{"formula": "(11-20)-oriented BeCdHgS3 surface", "sg": "P3m1", "case": "7.8 Å thick film", "xc": "revTPSS", "E_vac − E_VBM [eV]": 5.86}